Q: What does hybrid DFT (HSE06) give for Ba2CuTeO6 [I4/mmm] (temperature: 300, grain: 20)?
A: The share of the heat-carrying phonons' scattering that is by four-phonon collisions at 300 K by the Boltzmann equation in HSE06 is 21.5 % and the free path beyond which half of the heat is carried at 300 K by the Boltzmann equation in HSE06 is 5.2 nm.

Q: What does hybrid DFT (HSE06) give for CaVO2 [Fd-3m] (temperature: 300)?
A: The share of the heat-carrying phonons' scattering that is by four-phonon collisions at 300 K by the Boltzmann equation in HSE06 is 3.6 % and the free path beyond which half of the heat is carried at 300 K by the Boltzmann equation in HSE06 is 196.5 nm.

Q: What does hybrid DFT (HSE06) give for Ca2BiMnO6 [P2_1/c] (temperature: 300)?
A: The share of the heat-carrying phonons' scattering that is by four-phonon collisions at 300 K by the Boltzmann equation in HSE06 is 8.5 % and the free path beyond which half of the heat is carried at 300 K by the Boltzmann equation in HSE06 is 23.7 nm.

Q: What does hybrid DFT (HSE06) give for HfTiN2 [P63/mmc] (temperature: 300, grain: 20)?
A: The share of the heat-carrying phonons' scattering that is by four-phonon collisions at 300 K by the Boltzmann equation in HSE06 is 4.0 % and the free path beyond which half of the heat is carried at 300 K by the Boltzmann equation in HSE06 is 82.7 nm.

Q: What does hybrid DFT (HSE06) give for alpha-Li4Zn(PO4)2 (temperature: 300)?
A: The share of the heat-carrying phonons' scattering that is by four-phonon collisions at 300 K by the Boltzmann equation in HSE06 is 7.0 % and the free path beyond which half of the heat is carried at 300 K by the Boltzmann equation in HSE06 is 78.2 nm.

Task: estimate the HSE06+D3 result for Pt2Se3 [R-3m].
Answer: share of the heat-carrying phonons' scattering that is by four-phonon collisions at 300 K by the Boltzmann equation in HSE06 4.3 %, free path beyond which half of the heat is carried at 300 K by the Boltzmann equation in HSE06 67.9 nm and share of the lattice thermal conductivity in HSE06 at 300 K that is left in grains of 50 nm 42.3 %

Q: What does hybrid DFT (HSE06) give for double perovskite Y2NiMnO6 (temperature: 300)?
A: The share of the heat-carrying phonons' scattering that is by four-phonon collisions at 300 K by the Boltzmann equation in HSE06 is 5.0 % and the free path beyond which half of the heat is carried at 300 K by the Boltzmann equation in HSE06 is 50.4 nm.

Task: estimate the hybrid DFT (HSE06) result for double perovskite Ba2MnWO6 [Fm-3m] (temperature: 300).
Answer: share of the heat-carrying phonons' scattering that is by four-phonon collisions at 300 K by the Boltzmann equation in HSE06 15.4 % and free path beyond which half of the heat is carried at 300 K by the Boltzmann equation in HSE06 7.7 nm

Task: estimate the hybrid DFT (HSE06) result for EuMnSbF [P4/nmm] (temperature: 300).
Answer: share of the heat-carrying phonons' scattering that is by four-phonon collisions at 300 K by the Boltzmann equation in HSE06 10.3 % and free path beyond which half of the heat is carried at 300 K by the Boltzmann equation in HSE06 16.0 nm

Task: estimate the hybrid DFT (HSE06) result for BaSrCoN2 [C2/m] (temperature: 300).
Answer: share of the heat-carrying phonons' scattering that is by four-phonon collisions at 300 K by the Boltzmann equation in HSE06 6.8 % and free path beyond which half of the heat is carried at 300 K by the Boltzmann equation in HSE06 28.2 nm

Q: What does hybrid DFT (HSE06) give for BaCu(PO4)F [P212121] (temperature: 300)?
A: The share of the heat-carrying phonons' scattering that is by four-phonon collisions at 300 K by the Boltzmann equation in HSE06 is 11.8 % and the free path beyond which half of the heat is carried at 300 K by the Boltzmann equation in HSE06 is 15.9 nm.

Task: estimate the hybrid DFT (HSE06) result for RuIr2Te6 [C2/m] (temperature: 300).
Answer: share of the heat-carrying phonons' scattering that is by four-phonon collisions at 300 K by the Boltzmann equation in HSE06 4.2 % and free path beyond which half of the heat is carried at 300 K by the Boltzmann equation in HSE06 75.4 nm